Simulation summary

r2SCAN+SOC run on Sc2GaSb (Cmcm) finished: calculated bandgap energy = 0.00 eV
DFT-HSE06 run on MgZn4SSe4 (R3m, #160), (10-10) biaxial strain, ε = +0.75% finished: calculated Eg^dir = 2.512 eV